Calculated properties

## Pd5Ga6 (Immm)
DFT (r2SCAN) results
mean Bader basin volume (Pd): 17.3 Å³
mean Bader basin volume (Ga): 13.6 Å³

## Li4PaHf3S8 (R-3m)
DFT (r2SCAN) results
mean Bader basin volume (Li): 3.6 Å³
mean Bader basin volume (Pa): 19.3 Å³
mean Bader basin volume (Hf): 13.4 Å³
mean Bader basin volume (S): 26.8 Å³

## MnAl2Te4 (I-4)
r2SCAN+rVV10 results
mean Bader basin volume (Mn): 17.2 Å³
mean Bader basin volume (Al): 8.6 Å³
mean Bader basin volume (Te): 46.4 Å³

## TlSrLaBr6 (P-31c)
r2SCAN+rVV10 results
mean Bader basin volume (Tl): 33.7 Å³
mean Bader basin volume (Sr): 19.6 Å³
mean Bader basin volume (La): 21.8 Å³
mean Bader basin volume (Br): 44.2 Å³

## Sr2PtGa4Sn2 (I4/mmm)
DFT (r2SCAN) results
mean Bader basin volume (Sr): 19.1 Å³
mean Bader basin volume (Pt): 25.9 Å³
mean Bader basin volume (Ga): 21.9 Å³
mean Bader basin volume (Sn): 27.7 Å³

## Ca8PtZn2 (C2/m)
DFT (r2SCAN) results
mean Bader basin volume (Ca): 19.5 Å³
mean Bader basin volume (Pt): 63.6 Å³
mean Bader basin volume (Zn): 58.9 Å³

## C14H26MnO20S2 (P-1)
r2SCAN+U+rVV10 results
mean Bader basin volume (Mn): 10.2 Å³
mean Bader basin volume (H): 2.8 Å³
mean Bader basin volume (C): 9.2 Å³
mean Bader basin volume (O): 17.8 Å³
mean Bader basin volume (S): 5.3 Å³

## Mn5Pt6Cu (Immm)
DFT (r2SCAN) results
mean Bader basin volume (Mn): 10.1 Å³
mean Bader basin volume (Pt): 18.7 Å³
mean Bader basin volume (Cu): 10.9 Å³

## ErMnSi (Pnma)
DFT (r2SCAN) results
mean Bader basin volume (Er): 16.1 Å³
mean Bader basin volume (Mn): 15.6 Å³
mean Bader basin volume (Si): 23.8 Å³

## Ba4Pd3Zn (Pmm2)
DFT (r2SCAN) results
mean Bader basin volume (Ba): 31.3 Å³
mean Bader basin volume (Pd): 33.8 Å³
mean Bader basin volume (Zn): 30.1 Å³

## Mg2CoIr5B2 (P4/mbm)
DFT (r2SCAN) results
mean Bader basin volume (Mg): 5.0 Å³
mean Bader basin volume (Co): 9.9 Å³
mean Bader basin volume (Ir): 19.1 Å³
mean Bader basin volume (B): 6.2 Å³

## AgGa4Al (C2/c)
DFT (r2SCAN) results
mean Bader basin volume (Ag): 19.3 Å³
mean Bader basin volume (Ga): 18.5 Å³
mean Bader basin volume (Al): 13.5 Å³

## elpasolite Cs2NaYbCl6
r2SCAN+rVV10 results
mean Bader basin volume (Cs): 37.9 Å³
mean Bader basin volume (Na): 8.6 Å³
mean Bader basin volume (Yb): 13.4 Å³
mean Bader basin volume (Cl): 32.9 Å³

## La2Pt3Al4Sn (P-4m2)
DFT (r2SCAN) results
mean Bader basin volume (La): 21.8 Å³
mean Bader basin volume (Pt): 33.1 Å³
mean Bader basin volume (Al): 8.5 Å³
mean Bader basin volume (Sn): 27.1 Å³

## La4AgSn8 (Pmm2)
DFT (r2SCAN) results
mean Bader basin volume (La): 24.6 Å³
mean Bader basin volume (Ag): 22.9 Å³
mean Bader basin volume (Sn): 32.1 Å³

## Cm2Sn2O7 (Fd-3m)
DFT (r2SCAN) results
mean Bader basin volume (Cm): 17.0 Å³
mean Bader basin volume (Sn): 10.1 Å³
mean Bader basin volume (O): 13.4 Å³

## BaYMg6 (P-6m2)
DFT (r2SCAN) results
mean Bader basin volume (Ba): 31.0 Å³
mean Bader basin volume (Y): 24.7 Å³
mean Bader basin volume (Mg): 28.4 Å³

## Ba2AgIn3Al4 (P-4m2)
DFT (r2SCAN) results
mean Bader basin volume (Ba): 27.8 Å³
mean Bader basin volume (Ag): 27.8 Å³
mean Bader basin volume (In): 32.0 Å³
mean Bader basin volume (Al): 19.6 Å³

## LaRh2As (Cmcm)
DFT (r2SCAN) results
mean Bader basin volume (La): 20.7 Å³
mean Bader basin volume (Rh): 19.9 Å³
mean Bader basin volume (As): 17.2 Å³

## CsVBr3 (P63/mmc)
r2SCAN+U+rVV10 results
mean Bader basin volume (Cs): 37.5 Å³
mean Bader basin volume (V): 11.8 Å³
mean Bader basin volume (Br): 35.2 Å³

## RaPtTeO6 (P312)
DFT (r2SCAN) results
mean Bader basin volume (Ra): 30.4 Å³
mean Bader basin volume (Pt): 12.9 Å³
mean Bader basin volume (Te): 8.9 Å³
mean Bader basin volume (O): 15.1 Å³

## Li8Be5(BO3)6 (P-1)
DFT (r2SCAN) results
mean Bader basin volume (Li): 3.0 Å³
mean Bader basin volume (Be): 1.4 Å³
mean Bader basin volume (B): 1.5 Å³
mean Bader basin volume (O): 15.1 Å³

## Bi2GeO5 (Cm)
DFT (r2SCAN) results
mean Bader basin volume (Bi): 21.8 Å³
mean Bader basin volume (Ge): 7.2 Å³
mean Bader basin volume (O): 15.4 Å³

## La8P3Te3S (R-3m)
r2SCAN+rVV10 results
mean Bader basin volume (La): 27.1 Å³
mean Bader basin volume (P): 33.0 Å³
mean Bader basin volume (Te): 42.7 Å³
mean Bader basin volume (S): 29.7 Å³